Computed values

C diffusion along the coincidence interface of Rh(111) with N-terminated wurtzite AlN(000-1), matched at 4:3 surface cells, rotated by 30°, AlN strained by -0.1% and -0.1% by RPBE (remark: the same calculation in r2SCAN missed its lab check; an idealized interface) → energy penalty for substitutional occupancy by C relative to its most stable state there 0.53 eV, relative energy of interstitial C, referenced to the most stable C state there 0.00 eV
cubic Ga₇AlAs₈ (F4̄3m, #216), Mo in an interstitial position, an ordered alloy by hybrid DFT (HSE06) (remark: a lower state may be missing; this method missed its lab check on levels) → zero-phonon line for hole capture in charge state 0 0.85 eV
Cu (Fm-3m), Zn-Cl pair (Zn on Cu's site and Cl on Cu's site), 108-site supercell, 5.13 Å apart, on lattice sites 5.05 Å apart, sharing 1 host neighbour by RPBE on rescaled r2SCAN geometries (remark: the same calculation in r2SCAN missed its lab check on indium's pairs in Cu and Ag) → binding energy (positive for attraction) 0.011 eV
otherwise H-covered Ge(110), band of the Ge-H stretch of GeH bonded to three Ge (2 modes per cell) beside the reacting site before the step Si2H6(g) → Si2H5* + H* (at two bonded surface atoms (bare Ge and bare Ge)), 1.4 nm² cell by rev-vdW-DF2 → average length of the stretching bonds 1.563 Å
short-circuited Ru(0001)/Pca2_1-ZrO₂(111)/Ru(0001) heterostructure, 6 cation planes thick, hcp Ru strained to fit the film, abrupt single-domain model, polarization counted from cubic fluorite, with 1/2 H added for each outermost cation at its top interface, polarized away from the top interface by r2SCAN+rVV10 (remark: not checked against measurements) → out-of-plane zero-field polarization of the structure at the film center, relative to cubic fluorite 34.4 μC cm⁻², displacement field D in the middle of the film 34.8 μC cm⁻², εzz at the film center (relative to bulk at the same in-plane lattice) 0.0 %, mean out-of-plane polar cation–anion displacement δz in the bulk crystal 0.17 Å
a shorted capacitor of polar (Pca21) Hf0.5Zr0.5O2 (111) between Ru(0001) electrodes, 6 cation planes thick, ordered alloy, hcp Ru strained to fit the film, abrupt single-domain model, polarization counted from cubic fluorite, with V in place of all the outermost cations and 1/2 O added for each outermost cation at its top interface, polarized toward the top interface by LDA on r2SCAN+rVV10 geometries (remark: not checked against measurements; sensitive to spin; the film became distorted at an interface) → out-of-plane electric field E_film (negative if opposed to the polarization P) 5.0 MV/cm
Ga-Zn-O in the amorphous phase (Ga:Zn at. ratio 5:1), O atom (bonded to 2 Ga and 1 Zn; 3.01 Å from the defect) at an O vacancy holding one H (charge +1; as H on metal; the missing O was bonded to 3 Ga; nearest metals Ga at 1.7 Å, Ga at 2.3 Å, Ga at 2.5 Å, Ga at 2.9 Å and Ga at 3.3 Å) by DFT (r2SCAN) (remark: such values missed their lab check; a learned potential made the glass) → nuclear quadrupole coupling constant C_Q of ¹⁷O 5.46 MHz, EFG asymmetry parameter η 0.33
Si–O bond cleavage in SiF₃-OSi(OH)₃ (a cluster model of SiO₂) by HF₂⁻ in aqueous solution, 2 further explicit waters, etchant at 1 mol/L, associative path by PBE0-D3(BJ)/SMD//B3LYP-D4 (remark: this method missed its lab check; the change with temperature is unreliable) → log10 of the reaction rate per bond in 1/s from the Eyring equation at 80 °C with 1 M etchant 7.6
initially bare Al(111), then modified (added F: 7.3 per nm²), recoil ejection of AlF from the surface, kick along the outward normal to the group AlF as a whole with ligands that it shared with its neighbours, which has 7 Al-Al and 1 F-Al bonds to the surface and whose Al lies 4.69 Å below the highest atom, 0.83 nm² cell at 0 K, one trajectory after a recoil of 5.364 eV by r2SCAN molecular dynamics → rise in potential energy 126.13 fs into the simulation 4.03 eV, rise in potential energy 168.63 fs into the simulation 4.21 eV, rise in potential energy 224.2 fs into the simulation 4.26 eV, rise in potential energy 289.58 fs into the simulation 4.19 eV, rise in potential energy 358.23 fs into the simulation 4.24 eV
hydroxylated α-Al₂O₃(0001), with 15.3 bridging OH per nm², reaction O-H* + O-Ti(OH)3* → (O)2Ti(OH)2* + H2O (condensation; following O-H* + TiCl4 → O-TiCl3* + HCl and then O-TiCl3* + H2O → O-TiCl2(OH)* + HCl and then O-TiCl2(OH)* + H2O → O-TiCl(OH)2* + HCl and then O-TiCl(OH)2* + H2O → O-Ti(OH)3* + HCl; the grafted Ti is bonded to one O and two OH of the surface), 1.37 nm² cell by r2SCAN+rVV10 → zero-point energy correction to the activation energy -0.10 eV, ZPE change from reactants to separated products -0.10 eV
Ni(tmeda)Cl₂* + Al(CH₃)₃* -> Ni(tmeda)Cl* + Al(CH₃)₃Cl* on the Al-terminated (101̄1) surface of Ni₂Al₃, tmeda: tetramethylethylenediamine by RPBE//rev-vdW-DF2 (remark: this method puts whole depositions too far uphill) → reaction energy at infinite separation of the adsorbed species -0.63 eV
tetragonal tungsten disilicide (I4/mmm, #139), Ca in solid solution, rich limits set by the pure elements or spontaneous vacancies, ignoring other compounds by optB86b-vdW on r2SCAN geometries (remark: the same calculation in r2SCAN missed its lab check; may not be converged with the cell's size; this route is in doubt) → Q (V_Si mechanism, equilibrium, W-rich, from the most stable site) 1.98 eV, equilibrium activation energy for diffusion by the Si vacancy mechanism, relative to its most stable site (Si-rich limit) 3.37 eV